Relaxed structures from a DFT study of Ni(CH2CHCH2)Cp adsorbed on Ni/Si-terminated NiSi(111) precovered with 1.7 CH2CHCH2 per nm²

They can include metastable forms and reference structures, such as a clean host or a free molecule. Learned potentials proposed many of the starting structures, and made any amorphous part.

A slab (C14H20Ni43Si48), relaxed in rev-vdW-DF2 with the first 51 atoms held:
125
Lattice="12.2077 0 0 -3.6401 9.4845 0 0 0 27.5" pbc="T T F"
Si 10.925 0.632 6
Si 5.643 3.794 6
Si 0.36 6.955 6
Ni 10.224 2.833 6.214
Ni 4.942 5.995 6.214
Ni -0.341 9.156 6.214
Si 5.426 0.475 6.349
Si 0.144 3.637 6.349
Si 7.069 6.798 6.349
Si 1.746 1.488 6.425
Si 8.671 4.65 6.425
Si 3.389 7.811 6.425
Ni 3.874 2.291 6.56
Ni -1.409 5.453 6.56
Ni 5.516 8.614 6.56
Si 8.455 1.331 6.774
Si 3.172 4.492 6.774
Si -2.11 7.654 6.774
Ni 6.365 2.25 7.511
Ni 1.083 5.412 7.511
Ni 8.008 8.573 7.511
Ni -0.119 1.743 7.78
Ni 6.806 4.905 7.78
Ni 1.523 8.066 7.78
Si 9.998 2.662 8.517
Si 4.716 5.824 8.517
Si -0.567 8.985 8.517
Ni 2.372 1.702 8.731
Ni 9.297 4.863 8.731
Ni 4.015 8.025 8.731
Si 6.102 0.357 8.942
Si 4.499 2.505 8.866
Si 0.82 3.518 8.942
Si -0.783 5.667 8.866
Si 7.745 6.68 8.942
Si 6.142 8.828 8.866
Ni 8.229 1.16 9.077
Ni 2.947 4.321 9.077
Ni -2.336 7.483 9.077
Si 0.603 0.2 9.291
Si 7.528 3.361 9.291
Si 2.246 6.522 9.291
Ni 10.721 1.119 10.028
Ni 5.438 4.28 10.028
Ni 0.156 7.441 10.028
Ni 4.236 0.612 10.296
Ni -1.046 3.773 10.296
Ni 5.879 6.934 10.296
Si 2.147 1.531 11.033
Si 9.072 4.692 11.033
Si 3.789 7.854 11.033
Ni 6.725 0.59 11.241
Ni 8.349 6.892 11.248
Ni 1.456 3.751 11.264
Si 8.857 1.328 11.438
Si 3.604 4.545 11.45
Si -0.1 5.548 11.433
Si -1.719 7.651 11.429
Si 6.836 8.708 11.448
Si 5.193 2.38 11.455
Ni 0.427 0.021 11.552
Ni 7.337 3.179 11.584
Ni 2.055 6.332 11.592
Si -0.281 2.238 11.711
Si 1.377 8.559 11.709
Si 6.588 5.397 11.776
Ni 9.737 3.095 12.586
Ni -0.811 9.407 12.578
Ni 4.468 6.322 12.726
Ni 3.301 2.555 12.834
Ni -1.995 5.73 12.812
Ni 4.979 8.923 12.851
Si 6.548 0.224 13.619
Si 1.252 3.367 13.649
Ni 0.477 5.587 13.643
Si 8.201 6.579 13.617
Ni 7.574 8.868 13.614
Ni 5.848 2.478 13.665
Ni -0.521 1.894 13.839
Ni 1.11 8.167 13.819
Si 4.313 4.213 13.939
Si 1.093 0.405 14.044
Si 7.948 3.562 14.02
Ni 6.37 5.124 13.959
Si 2.511 6.467 13.99
Si -0.991 7.374 14.046
Si 9.619 1.075 14.081
Si 4.181 0.912 14.245
Si -1.174 4.092 14.26
Si 5.948 7.406 14.357
Ni 3.999 5.755 15.484
C 1.949 0.003 15.774
C 8.979 1.685 15.806
C 8.795 3.21 15.763
C -1.616 7.953 15.782
H 3.481 8.416 15.849
C 10.105 3.995 15.942
C 3.325 0.668 15.952
H 2.856 3.515 15.965
H -2.603 7.514 15.997
H 8.027 1.191 16.054
H 9.89 5.034 16.246
C 6.032 7.581 16.288
H 3.223 1.651 16.432
H 8.061 3.532 16.524
H -0.902 7.588 16.544
H 6.245 8.639 16.529
H 3.973 0.063 16.612
H 1.258 0.367 16.556
H 9.723 1.4 16.573
H 6.905 6.99 16.606
C 3.547 7.594 16.568
H 10.738 3.543 16.726
C 3.365 4.182 16.67
H 5.43 3.255 16.826
C 4.776 7.096 16.938
H 2.655 7.396 17.162
C 4.62 3.795 17.316
H 1.538 5.157 17.568
C 2.559 4.803 17.71
H 4.849 6.451 17.819
C 4.571 4.207 18.634
C 3.295 4.829 18.878
H 5.369 4.099 19.369
H 2.974 5.249 19.831

A slab (C6H10Ni42Si48), relaxed in rev-vdW-DF2 with the first 51 atoms held:
106
Lattice="12.2077 0 0 -3.6401 9.4845 0 0 0 27.5" pbc="T T F"
Si 10.925 0.632 6
Si 5.643 3.794 6
Si 0.36 6.955 6
Ni 10.224 2.833 6.214
Ni 4.942 5.995 6.214
Ni -0.341 9.156 6.214
Si 5.426 0.475 6.349
Si 0.144 3.637 6.349
Si 7.069 6.798 6.349
Si 1.746 1.488 6.425
Si 8.671 4.65 6.425
Si 3.389 7.811 6.425
Ni 3.874 2.291 6.56
Ni -1.409 5.453 6.56
Ni 5.516 8.614 6.56
Si 8.455 1.331 6.774
Si 3.172 4.492 6.774
Si -2.11 7.654 6.774
Ni 6.365 2.25 7.511
Ni 1.083 5.412 7.511
Ni 8.008 8.573 7.511
Ni -0.119 1.743 7.78
Ni 6.806 4.905 7.78
Ni 1.523 8.066 7.78
Si 9.998 2.662 8.517
Si 4.716 5.824 8.517
Si -0.567 8.985 8.517
Ni 2.372 1.702 8.731
Ni 9.297 4.863 8.731
Ni 4.015 8.025 8.731
Si 6.102 0.357 8.942
Si 4.499 2.505 8.866
Si 0.82 3.518 8.942
Si -0.783 5.667 8.866
Si 7.745 6.68 8.942
Si 6.142 8.828 8.866
Ni 8.229 1.16 9.077
Ni 2.947 4.321 9.077
Ni -2.336 7.483 9.077
Si 0.603 0.2 9.291
Si 7.528 3.361 9.291
Si 2.246 6.522 9.291
Ni 10.721 1.119 10.028
Ni 5.438 4.28 10.028
Ni 0.156 7.441 10.028
Ni 4.236 0.612 10.296
Ni -1.046 3.773 10.296
Ni 5.879 6.934 10.296
Si 2.147 1.531 11.033
Si 9.072 4.692 11.033
Si 3.789 7.854 11.033
Ni 6.722 0.581 11.229
Ni 8.366 6.884 11.232
Ni 1.446 3.742 11.266
Si 8.851 1.336 11.426
Si 3.595 4.502 11.426
Si -0.108 5.546 11.426
Si -1.712 7.66 11.429
Si 5.199 2.374 11.496
Si 6.834 8.692 11.479
Ni 0.418 0.015 11.573
Ni 7.327 3.181 11.595
Ni 2.041 6.327 11.579
Si -0.292 2.235 11.712
Si 1.376 8.557 11.728
Si 6.595 5.395 11.777
Ni 9.722 3.094 12.595
Ni 4.486 6.303 12.55
Ni -0.786 9.406 12.582
Ni 3.298 2.582 12.838
Ni -1.983 5.75 12.819
Ni 4.953 8.941 12.854
Si 6.563 0.317 13.641
Ni 0.477 5.576 13.635
Si 8.215 6.557 13.624
Ni 5.789 2.548 13.731
Si 1.238 3.358 13.651
Ni 7.526 8.843 13.685
Ni -0.536 1.88 13.839
Ni 1.249 8.116 13.861
Si 1.078 0.384 14.033
Si 7.924 3.565 14.046
Si 4.216 4.357 14.022
Ni 6.338 5.125 13.956
Si 2.588 6.27 13.961
Si -0.919 7.408 14.03
Si 9.591 1.088 14.098
Si 4.187 0.901 14.238
Si 5.9 7.327 14.199
Si -1.187 4.091 14.255
C 1.943 0.033 15.761
C 8.966 1.689 15.824
C 8.791 3.213 15.779
C -1.529 7.989 15.771
C 3.27 0.792 15.926
C 10.108 3.99 15.945
H -2.485 7.497 16.012
H 8.015 1.193 16.068
H 3.084 1.834 16.238
H 9.904 5.028 16.258
H 1.231 0.352 16.543
H 8.065 3.544 16.544
H -0.781 7.667 16.519
H 9.713 1.385 16.581
H 3.902 0.32 16.699
H 10.746 3.53 16.72
